Simulation summary

iron bismuth oxide (FeBiO4) [Cmmm]; DFT (LDA); magnetic moment 0.7 Bohr magnetons per atom
BaMnP2Se8 [P-3], (10-10)-oriented surface, 15.8 Å thick film; r2SCAN+rVV10; magnetic moment 0.2 Bohr magnetons per atom
Ru-Ir-Co compound RuIr4Co3 [P4/mmm], (110)-oriented surface, 5.6 Å thick film; vdW-DF-cx; magnetic moment 0.6 Bohr magnetons per atom
Co-Ni compound Co2Ni [I41/amd]; PBEsol+SOC; magnetic moment 1.3 Bohr magnetons per atom